Calculated properties

compound; space group; system; functional; remark; result
hydroxylated α-cristobalite SiO2(101) (single silanols, 4.9 OH/nm²); -; "C atom (in a molecule with no bond to the surface; bonded to 3 H and C; one of 4 alike) of intact adsorbed SiH3(NiPr2), adsorbate coverage of 0.61 per nm²"; r2SCAN ΔSCF on r2SCAN+rVV10 geometries; not checked against measurements; "C 1s CLS vs. the C site with 3 H and one C as bonded neighbors in gas-phase SiH3(NiPr2) -0.01 eV; ΔBE_initial-state(C 1s) vs. C bonded to 3 H and C in SiH3(NiPr2)(g) 0.64 eV"
3C-GaP; -; P self-interstitial, charge -1, C2 symmetry, atom: the defect's P, with 1 P and 2 Ga as neighbours; r²SCAN; -; "Einstein wavenumber ν̃_E in the stiffest direction with the remaining atoms held fixed 422 1/cm; single-atom vibrational frequency along the axis of intermediate stiffness with all other atoms frozen 343 1/cm; Einstein-oscillator wavenumber ν̃_E for one atom vibrating along its axis of smallest force constant in an otherwise rigid lattice 239 1/cm"
a-SiOCN containing 11 at.% H (Si40O40N18C10H14 cell); -; reaction Si-N + H2S → Si-SH + H-N of one molecule with one Si-N bond, one selected typical bond of 1.74 Å, first shell of 3 O + 1 N around the attacked Si and 1 H + 2 Si around the departing N, where the angles to the bond are 107° and 139°; r2SCAN on r2SCAN+rVV10 geometries; "not checked against measurements; the glass is a bond-switching model"; insertion energy of the intact molecule from the gas phase to a site beside the bond in the empty glass -0.10 eV
reaction Al(C2H5)(EtCp)* → Al(EtCp)* + C2H5* on Al-terminated NiAl(100); -; -; harmonic transition-state theory on optB88-vdW//rev-vdW-DF2; "the same calculation in rev-vdW-DF2 missed its lab check on barriers; an adsorbate's ring lies on the surface, and has nearly left its metal; the saddle is mainly another motion than the bond's breaking"; "base-10 logarithm of the forward reaction rate constant in s⁻¹ at 200 °C 5.1; base-10 logarithm of the forward reaction rate constant in s⁻¹ at 300 °C 6.3; base-10 logarithm of the forward reaction rate constant in s⁻¹ at 400 °C 7.2; lg(k_rev/s⁻¹) at 300 °C, site-normalised, unit coverages 3.1"
hydroxyl-terminated α-Al2O3(0001) (15.3 μ-OH/nm²); -; "band of the O-H stretch of OH bonded to two Al (the lower in wavenumber of 2 such; one mode per cell) at the reacting site before the step O-H* + Ru(EtCp)2 → O-Ru(EtCp)* + EtCpH, slab model with a cell area of 1.4 nm²"; rev-vdW-DF2; such values missed their lab check in r2SCAN+rVV10; harmonic frequency 3672 1/cm
amorphous In-Ga-Zn oxide (In:Ga:Zn = 3:2:1); -; In atom (bonded to 5 O at 2.12 to 2.37 Å), defect-free, quenched sample 6; r2SCAN with semicore states; "such values missed their lab check, which had only other elements; a learned potential made the glass; the sign means little, as η is near 1"; QCC C_Q for In-115 -183 MHz
Si0.5Ge0.5(100)-(2×1), with one H on each dimer atom; -; "Cl atom (in Cl3Zr; bonded to Zr; one of 3 alike) of the adsorbed product of the step Si-H* + ZrCl4 → Si-ZrCl3* + HCl, coverage 0.82 per nm²"; r2SCAN ΔSCF on r2SCAN+rVV10 geometries; "its lab check passed, but had no case like this; one random arrangement of the alloy; the product may have lower forms"; E_B(Cl 2p3/2) (adsorbate-free surface E_vac = 0, calibrated to one experimental line) 203.97 eV
TiN(001)–amorphous Ta2O5–TiN(001) junction with O added at an areal density of 5.2 nm⁻²; -; "O atom (bonded to 1 Ti at 1.84 Å and 1 Ta at 1.92 Å with an angle of 153°; 3.5 Å from the defect's centre; 2.0 Å into the amorphous Ta2O5 from the electrode's outer plane) at interstitial H (2.4 Å into the amorphous Ta2O5 from the electrode's outer plane) in a stack"; r²SCAN; one small model of the interface; "topological (Bader) charge of O in the ground state -1.13 e; increase in electron population on the core-hole atom from states within about 1 eV of the Fermi energy 0.00"
amorphous mixed oxide of indium, gallium and zinc in the atomic proportions 1:2:1; -; "Ga atom (bonded to 4 O; 3.98 Å from the defect) at interstitial H (charge -1; as H on metal; nearest metals Ga at 1.7 Å, In at 2.1 Å, Zn at 3.5 Å, Ga at 3.6 Å and Ga at 3.8 Å)"; HSE06 on r2SCAN geometries; "such values missed their lab check; a learned potential made the glass; usually not the lowest form at this charge; includes a lasting rearrangement of the glass"; nuclear quadrupole coupling constant C_Q of ⁷¹Ga -18.9 MHz
aqueous H2O2/H3O⁺ oxidation of the Ga-As bond in the GaAs model cluster Ga(OH)2(H2O)-AsH2; -; stepwise oxidation by 1 molar preassociated etchant with 3 added explicit waters; r2SCAN-D4/SMD//B3LYP-D4; "this method missed its lab check; includes the metal's uptake of water; the metal may hold too few waters"; "relative Gibbs energy of TS1 (Ga-O bond forming and H transfer, 25 °C, separated reactants taken as zero) -2.7 kJ/mol; Gibbs free energy of the intermediate (bond intact, new non-water ligand on the metal) relative to the separated reactants at 25 °C -40.7 kJ/mol; Gibbs energy of the second transition state relative to the separated reactants (Ga-O forms, As-O forms, Ga-As breaks, O-O breaks and 2 H transfers, 25 °C) 16.4 kJ/mol"
gaseous BMe2(CH2tBu); -; name: dimethyl(neopentyl)borane; binary-encounter-Bethe (BEB) theory on G0W0 levels//ωB97X-D3(BJ); not checked against measurements; "100 eV total electron ionisation (EI) cross-section 22.6 Å²; 200 eV total electron ionisation (EI) cross-section 17.6 Å²; 500 eV total electron ionisation (EI) cross-section 10.2 Å²; 1000 eV total electron ionisation (EI) cross-section 6.15 Å²"
wurtzite GaN; P63mc; S on N's site next to Zn on Ga's site, charge 0, Cs symmetry, local vibrational mode: the 2nd highest of 3, in a phonon gap; HSE06 at r2SCAN's lattice; its lab check passed, but had no case like this; harmonic vibrational frequency 412 1/cm